DFT results

compound  symmetry  case  theory  remark  result
wurtzite gallium mononitride  P6₃mc  point defect Nᵢ, total spin moment of 2 μB in the +1 charge state and 1 μB in the 0 charge state  HISS  such values missed their lab check  spectral width of the emission at T = 0 K (e⁻ capture, initial q = +1) 0.44 eV; PL FWHM (0 K, hole capture, initial charge 0) 0.53 eV
bare Ru(0001)  -  reaction Ru(PhEt)(Et-chd) → Ru(PhEt)* + Et-chd* (Ru(PhEt)(Et-chd) = (1-ethyl-1,4-cyclohexadiene)(ethylbenzene)ruthenium) at a full inhibitor layer of trimethoxy(propyl)silane (bound by Si(nPr)(OMe)3 → SiC6H15O3* + ½ H2; 1.9 per nm²), 1.57 nm² cell, gas at 10 Pa  transition-state theory on r2SCAN+rVV10  not checked against measurements; a by-product's leaving isn't counted; a higher saddle may lie on the way; a spectator ligand has slipped on or left its metal; from a constrained structure, not a true saddle; the inhibitors move aside, over an unknown barrier; the product can fall back, so it assumes a further step that takes 1 s; with estimated vibrations  lg(r_net / s⁻¹) per site, competing pathways excluded, T = 150 °C -22.3; lg(r_net / s⁻¹) per site, competing pathways excluded, T = 250 °C -18.1; lg(r_net / s⁻¹) per site, competing pathways excluded, T = 350 °C -16.5
reaction Ni(tmeda)Cl2(g) + 5/2 SiH3CH3(g) → NiSi2(s) + tmeda(g) + 1/2 SiCl4(g) + 5/2 H2(g) + 5/2 CH4(g)  -  tmeda: tetramethylethylenediamine  r2SCAN+rVV10//rev-vdW-DF2  this method missed its lab check, putting depositions too far uphill  electronic energy change of the reaction, ΔE -2.33 eV; free energy change of the reaction at 200 °C, 1 bar of each gas -3.99 eV; free energy change of the reaction at 300 °C, 1 bar of each gas -4.31 eV; free energy change of the reaction at 400 °C, 1 bar of each gas -4.64 eV
first transition state in the aqueous cleavage of the Si-As bond of Si(OH)3-AsH2 (a cluster model of arsenic-doped silicon) by OH⁻  -  3 further explicit waters, etchant at 1 mol/L, associative path; at this point: Si-O forms and H transfer  ωB97M-V/SMD//B3LYP-D4  -  Wiberg index of the scissile Si–As bond to the leaving group 0.88; charge of the central Si in Knizia's intrinsic atomic orbital scheme 1.59 e; intrinsic atomic orbital (IAO) charge of the departing arsenic -0.15 e; Wiberg bond index (WBI) for the incipient Si–O bond 0.22
free-standing (110) film of 7 cation layers cut from zinc blende (F-43m) AlN  -  pristine surface, indexed using lattice parameters 4.4, 4.4 and 4.4 Å  r2SCAN+rVV10  not checked against measurements; the k-mesh can miss a band edge  electron affinity E_vac − E_C (bulk E_C, avg. of both faces) 2.59 eV
amorphous In-Ga oxide (In:Ga = 1:5)  -  Ga atom (neighbours O at 1.84, 1.89, 1.91 and 1.93 Å; nearest metal Ga at 3.13 Å; 4.45 Å from the defect) at an O vacancy (charge +1; the missing O was bonded to 2 In and 2 Ga; nearest metals Ga at 2.1 Å, In at 2.2 Å, In at 2.2 Å, Ga at 2.6 Å and Ga at 3.1 Å)  HSE06 on r2SCAN geometries  a learned potential made the glass; this form is never the stable one in HSE06  s contribution to the local spin moment in the PAW sphere 0.006 electrons; p component of the local spin magnetization in the PAW sphere 0.005 electrons; d contribution to the atomic spin moment inside the PAW sphere 0.001 electrons
CoSi₂(111) (bare, Si-Co-Si termination)  -  surface Si atom (bonded to 3 Co and 2 Si, and to 2 O of the adsorbate; 0.1 Å above the adsorbate-free surface's top heavy atom) beside intact adsorbed O3, surface coverage 0.91 nm⁻²  RPBE ΔSCF on r2SCAN+rVV10 geometries  its lab check passed, but had no case like this; at best metastable, as a reacted form is lower  BE(Si 2p3/2) relative to the Fermi edge with single-line experimental calibration 100.37 eV; Si 2p3/2 binding energy shift relative to the substrate peak 0.88 eV
H loss from adsorbed Mo(NH₂)(OH) to give Mo(NH)(OH)* and H* on β-Mo₂N(001) with Mo/N termination  -  -  harmonic transition-state theory on optB88-vdW//rev-vdW-DF2  the same calculation in rev-vdW-DF2 missed its lab check on barriers; the program warned about an electronic state  log10 of the forward rate coefficient in s⁻¹ at 200 °C 2.3; log10 of the forward rate coefficient in s⁻¹ at 300 °C 4.3; log10 of the forward rate coefficient in s⁻¹ at 400 °C 5.6; log10 of the reverse reaction rate per site in s⁻¹ at unit coverages and 300 °C 1.4
reaction 5 Al(CH3CH(CH2)CH3)3(g) + ScCp2Cl(g) → Al3Sc(s) + AlCp(g) + AlCl(g) + CpH(g) + 15 CH3C(CH2)CH3(g) + 7 H2(g)  -  -  optB88-vdW//rev-vdW-DF2  this method missed its lab check, putting depositions too far uphill  electronic energy change of the reaction, ΔE 14.48 eV; free energy change of the reaction at 200 °C, 1 bar of each gas -1.11 eV; free energy change of the reaction at 300 °C, 1 bar of each gas -3.90 eV; free energy change of the reaction at 400 °C, 1 bar of each gas -6.69 eV
the first intermediate in the aqueous cleavage of the Al-Sb bond of Al(OH)2(H2O)-SbH2 (a cluster model of AlSb) by HCl  -  3 further explicit waters, etchant at 1 mol/L, its parts already together, a path on which the metal first binds the new group; at this point: with the bond whole and a new group other than water on the metal  B3LYP-D4/C-PCM  -  Al–Sb distance to the leaving group 2.659 Å; interatomic distance between Al and Cl in the new bond 2.220 Å; angle of the new bond relative to the bond to the leaving group 110 °
surface reaction Al(N(CH₃)₂)_ad → Al_ad + N(CH₃)₂_ad on the (110) facet of W  -  -  RPBE//rev-vdW-DF2  -  forward activation barrier from the adsorbed reactant 0.53 eV
gaseous MoO2Me  -  name: methyldioxomolybdenum  ωB97M-V//ωB97X-D3(BJ)  a ground state's spin is unsure  weight of Mo-centered 4d orbitals in the relaxed anion's excess-electron orbital 71 %; weight of O-centered 2p orbitals in the relaxed anion's excess-electron orbital 19 %; residual weight of the relaxed anion's extra-electron orbital after projecting out the occupied free-atom shells 6 %; RMS radius of the excess-electron orbital in the relaxed anion 1.4 Å